Calculated properties

formula, symmetry, case, theory, remark, result
Ge3Si11, Cm, "neutral Si vacancy (site 2 of 11), 28-atom cell", PBEsol, -, average outward displacement of the defect's nearest neighbors -0.290 Å; largest displacement magnitude among host-lattice atoms 0.401 Å
Al7 Ca3 Cu2, "C2/m, monoclinic", "(100) facet, 9.0 Å thick film", HSE06, -, "near-Fermi-level density of states (DOS, window half-width ≈ 0.2 eV) 0.347 states/eV per atom"
Ba4TeI4, C2/m, -, BLYP, -, "near-Fermi-level density of states (DOS, window half-width ≈ 0.2 eV) 0.484 states/eV per atom"
Pt1 Se4 Zr1, "C2/m, monoclinic", "P_Se center (next to 3 Pt), substituted fraction x = 1/24", HSE06+D3(BJ), doubtful: it includes the strain energy of another functional's geometry, energy of substitution 0.8 eV
Ca1 H1 P1 Zn1, "P63mc, hexagonal", "(11-20) facet, 4.0 Å thick film", HSE06, -, calculated VBM–CBM gap 3.0 eV
Mg13 Mn1, "C2/m, monoclinic", "(010) facet, 8.7 Å thick film", r2SCAN, not the ground state, work function φ 3.5 eV
Nb1 S10 W4, "Cm, monoclinic", -, r²SCAN+D3(BJ), -, "near-Fermi-level density of states (DOS, window half-width ≈ 0.4 eV) 0.224 states/eV per atom"
Bi1 Mg3 Pt12, "P4/mmm, tetragonal", -, HSE06, -, "near-Fermi-level density of states (DOS, window half-width ≈ 0.4 eV) 0.523 states/eV per atom"
Pb3 S1 Se2, "C2/c, monoclinic", -, r2SCAN, doubtful, average electron effective mass 0.16 m₀
Ba1 Ge2 Ni1 Sn1, "I4mm, tetragonal", "(100) facet, 9.1 Å thick film", r2SCAN, -, mean nearest-neighbor separation 2.635 Å; distance between the top and bottom atomic planes of the slab 7.406 Å; shortest interatomic distance d_min 2.299 Å
Mg2ZnN2, C2/m, "(100) surface, 4.6 Å film", HSE06, -, calculated VBM–CBM gap 0.4 eV
Al1 Au4 Sn3 Sr2, "P-4m2, tetragonal", "Ba_Sr center, substituted fraction x = 1/6", optB88-vdW, -, "near-Fermi-level density of states (DOS, window half-width ≈ 0.4 eV) 0.421 states/eV per atom"